DFT results

| crystal | case | method | remark | result |
|---|---|---|---|---|
| normally bonded Si-Si pair close to the interface in SiO2-on-Si(001) model 3 | 1.6 Å into the Si from interface 1, total charge +1, reaction: Si-H-Si → Si-Si + H on a nearby anion | DFT-HSE06 | one path at one site in one model; not checked against measurements | forward activation energy 1.46 eV |
| a C dangling bond (backed by three C) near the interface of SiO2 on diamond(111) | 0.8 Å into the diamond from interface 2, total charge 0, reaction: C• + H2 → C-H + H | DFT-HSE06 | one path at one site in one model; not checked against measurements | forward activation energy 0.08 eV; reverse energy barrier 0.33 eV; energy difference between final and initial states, E_f − E_i -0.24 eV |
| an O vacancy near the interface of amorphous SiO2 on amorphous InGaZnO4 | 3.1 Å into the amorphous InGaZnO4 from interface 2, total charge 0, reaction: the O vacancy + H2 → 2 H on its cations | HISS | one path at one site in one model; an end point may not be fully relaxed; more than one step, with one saddle converged; the path dips below its start; the reactants have a lower arrangement; not checked against measurements | forward activation energy 0.02 eV |
| a Si dangling bond (backed by two Si and one Ge) near the interface of nitrided SiO2 on Si0.75Ge0.25(110) strained to Si | 0.9 Å into the Si0.75Ge0.25 from interface 2, total charge 0, reaction: Si• + H2 → Si-H + H | HISS | one path at one site in one model; the released atom ends up bonded, not free; the same calculation in HSE06 missed its lab check | forward activation energy 1.17 eV; reverse energy barrier 0.89 eV; energy difference between final and initial states, E_f − E_i 0.27 eV |
| regular Zn–O bond near the interface between amorphous InGaZn4O7 and amorphous HfO2 on top of it | 1.9 Å into the amorphous InGaZn4O7 from interface 2, total charge 0, reaction: Zn-O + H2O → Zn-OH + H-O | DFT-r2SCAN | one path at one site in one model; not checked against measurements | forward activation energy 0.84 eV; reverse energy barrier 0.37 eV; energy difference between final and initial states, E_f − E_i 0.47 eV |
| regular In–O bond near the interface between amorphous InGaZn4O7 and amorphous Al2O3 on top of it | 2.0 Å into the amorphous InGaZn4O7 from interface 2, total charge 0, reaction: In-O + H2O → In-OH + H-O | RPBE | one path at one site in one model; more than one step, with one saddle converged; not checked against measurements | forward activation energy 0.99 eV; reverse energy barrier 0.54 eV |
| a Si dangling bond (backed by two Si and one O) near the interface of HfO2/SiO2 on Si(001) | 0.5 Å into the Si from interface 4, the lower (001) face of Si against SiO2, total charge 0, reaction: Si• + H2O → Si-OH + H | RPBE | one path at one site in one model; the released atom ends up bonded, not free; not checked against measurements | forward activation energy 1.23 eV; reverse energy barrier 1.31 eV; energy difference between final and initial states, E_f − E_i -0.08 eV |
| N DB with two Si back bonds near the Si3N4/Al0.25Ga0.75N interfaces on the polar faces | 5.5 Å into the amorphous Si3N4 from interface 1, the metal face, (0001), of Al0.25Ga0.75N against Si3N4, total charge 0, reaction: N• + H2 → N-H + H | HISS | one path at one site in one model; an end point may not be fully relaxed; more than one step, with one saddle converged; not checked against measurements | forward activation energy 0.11 eV |
| trivalent Si center back-bonded to two N atoms and one O atom near the Si(001)/Si4O5N2 interface | 1.9 Å into the amorphous Si4O5N2 from interface 1, total charge 0, reaction: Si-H + H2O → Si-OH + H2 | DFT-r2SCAN | one path at one site in one model; not checked against measurements | forward activation energy 1.83 eV; reverse energy barrier 2.43 eV; energy difference between final and initial states, E_f − E_i -0.60 eV |
| O vacancy near the interface of SiO2 on polar 4H-SiC surfaces | 0.9 Å into the amorphous SiO2 from interface 1, the Si face, (0001), of 4H-SiC against SiO2, total charge 0, reaction: Si-Si + H2O → Si-OH + H-Si | DFT-HSE06 | one path at one site in one model; the bonds that change differ from those named; an end point may not be fully relaxed; more than one step, with one saddle converged; not checked against measurements | forward activation energy 2.09 eV; reverse energy barrier 2.37 eV |
| V_O near the a-Al2O3/a-InGa3Zn2O8 interface | 2.0 Å into the amorphous Al2O3 from interface 1, total charge +2, reaction: H in the O vacancy + H on a nearby anion → the vacancy + H2 | DFT-HSE06 | one path at one site in one model; not checked against measurements | forward activation energy 1.73 eV; reverse energy barrier 0.55 eV; energy difference between final and initial states, E_f − E_i 1.17 eV |
| a regular O atom near the interface of amorphous HfO2 on amorphous In3GaZn2O8 | 2.5 Å into the amorphous In3GaZn2O8 from interface 1, total charge +1, reaction: O-H → H on another O, sought towards the channel's middle | DFT-HSE06 | one path at one site in one model; not checked against measurements | forward activation energy 0.28 eV; reverse energy barrier 0.84 eV; energy difference between final and initial states, E_f − E_i -0.56 eV |
| Ga dangling-bond centre with two As and one O neighbours near the interface of Al2O3 and cation-terminated In0.5Ga0.5As(001) | 0.5 Å into the In0.5Ga0.5As from interface 2, the lower cation-terminated (001) face of In0.5Ga0.5As against Al2O3, total charge 0, reaction: Ga-H → bare Ga + H in a nearby bond | HISS | one path at one site in one model; the bonds that change differ from those named; not checked against measurements | forward activation energy 1.39 eV |
| oxygen vacancy near the interface between Al2O3 and Ga-terminated GaAs(001) | 0.1 Å into the amorphous Al2O3 from interface 1, the upper cation-terminated (001) face of GaAs against Al2O3, total charge +1, reaction: H in the O vacancy → the vacancy + H on a nearby anion | DFT-r2SCAN | one path at one site in one model; not checked against measurements | forward activation energy 1.42 eV |
| N DB with two Si back bonds and one Ga back bond near the Si3N4/GaN interfaces on the polar faces | 1.5 Å into the amorphous Si3N4 from interface 1, the Ga face, (0001), of GaN against Si3N4, total charge 0, reaction: N-H + H′2 → N-H′ + HH′ | r2SCAN+rVV10 | one path at one site in one model; not checked against measurements | forward activation energy 1.45 eV; reverse energy barrier 1.45 eV; energy difference between final and initial states, E_f − E_i 0.00 eV |
| an O vacancy near the interface of amorphous Al2O3 on bixbyite In2O3(001) | 5.2 Å into the amorphous Al2O3 from interface 1, total charge 0, reaction: the O vacancy + H2 → 2 H on its cations | RPBE | one path at one site in one model; not checked against measurements | forward activation energy 0.99 eV; reverse energy barrier 2.16 eV; energy difference between final and initial states, E_f − E_i -1.17 eV |